Simulation summary

1. W(110) (clean surface), reaction SiH2(NEt2)2 → SiH2(NEt2)* + NEt2* (SiH2(NEt2)2 = bis(diethylamino)silane) at a full inhibitor layer of aniline (bound by aniline → C6H6N* + ½ H2; 2.7 per nm²), supercell area of 1.48 nm²: rev-vdW-DF2//r²SCAN+rVV10 (remark: not checked against measurements; the inhibitors move aside, over an unknown barrier) transition-state energy referenced to the reactants at infinite separation 1.79 eV, reaction barrier from the adsorbed state 2.55 eV, ETS(inhibited) − ETS(uninhibited), each at its best site 4.92 eV, ΔE, separated reactants → adsorbed products 1.30 eV